Computed values

2H-WS2, hydrogen–hydrogen complex (H_i–H_i), 2H polytype, at the measured lattice, charge 0, atom: S with 3 W at 2.38 to 2.40 Å, 2.1 Å from the defect by PBEsol ΔSCF on r2SCAN geometries (remark: such values missed their lab check, which had only other elements) -> ΔE_B(S 2p) relative to the perfect crystal 0.06 eV
α-quartz SiO2 (P3221), S on O's site next to S on O's site, charge 0, atom: S with 2 Si at 2.08 to 2.09 Å, part of the defect by PBEsol ΔSCF on r2SCAN geometries (remark: such values missed their lab check, which had only other elements) -> ΔE_B(S 2p) relative to S_O (q = 0) 0.00 eV
ZnO, vacancy–sulfur complex (V_Zn–S_O), charge 0, atom: S with 1 O at 1.76 Å and 2 Zn at 2.36 Å, part of the defect by HSE06 ΔSCF on r2SCAN geometries (remark: such values missed their lab check, which had only other elements) -> ΔE_B(S 2p) relative to S_O (q = 0) 1.74 eV
2H-MoS2 (P63/mmc), N on S's site next to interstitial H, 2H polytype, at the measured lattice, charge 0, atom: S with 3 Mo at 2.40 to 2.42 Å, 3.2 Å from the defect by r2SCAN ΔSCF (remark: such values missed their lab check, which had only other elements) -> ΔE_B(S 2p) relative to the perfect crystal -0.05 eV, initial-state contribution to the S 2p core-level shift relative to the perfect crystal -0.06 eV, final-state relaxation contribution to the S 2p BE shift from the perfect-lattice value 0.01 eV